Calculated properties

| Compound | Symmetry | Case | Theory | Result |
|---|---|---|---|---|
| intermetallic LaAuIn5 | #123 | - | HSE | N(E) within ~0.2 eV of EF 0.323 states/eV per atom; shear modulus (VRH average) 25.90 GPa; Young's modulus (Voigt–Reuss–Hill average) 67.85 GPa; single-crystal elastic constant C11 104.9 GPa; single-crystal elastic constant C12 27.57 GPa; single-crystal elastic constant C13 40.81 GPa |
| intermetallic TiRhCoCu | #47 | - | GGA-PBEsol | N(E) within ~0.2 eV of EF 0.774 states/eV per atom; mean Fermi velocity ⟨vF⟩ 2.447 10⁵ m/s; degree of spin polarisation around EF -68.39 %; maximum site-projected spin moment 0.681 μB; MAE (positive for easy axis) 0.035 meV/atom; magnetocrystalline anisotropy energy density (positive for an easy axis) 0.452 MJ/m³ |
| intermetallic Nb2WMo4 | #42 | - | LAK | N(E) within ~0.2 eV of EF 0.510 states/eV per atom |
| Ti6PtIn | Pm-3 | at 1.5 GPa | TM | N(E) within ~0.2 eV of EF 1.195 states/eV per atom |
| Ba2PtNiSb2 | P-6m2 | - | WC | N(E) within ~0.2 eV of EF 0.961 states/eV per atom; maximum site-projected spin moment 0.000 μB; degree of spin polarisation around EF -10.19 % |
| intermetallic PdNi2In | #123 | - | AM05 | N(E) within ~0.2 eV of EF 1.064 states/eV per atom; mean Fermi velocity ⟨vF⟩ 2.430 10⁵ m/s; degree of spin polarisation around EF -41.90 %; maximum site-projected spin moment 0.275 μB |
| intermetallic CaYLi2Sn2 | #164 | - | GGA-PBEsol | N(E) within ~0.2 eV of EF 0.446 states/eV per atom; shear modulus (VRH average) 33.72 GPa; Young's modulus (Voigt–Reuss–Hill average) 79.98 GPa; single-crystal elastic constant C11 101.5 GPa; single-crystal elastic constant C12 18.70 GPa; single-crystal elastic constant C13 20.98 GPa |
| Al2TaC2 (aluminum tantalum carbide) | #71 | - | r²SCAN+SOC | N(E) within ~0.2 eV of EF 0.350 states/eV per atom |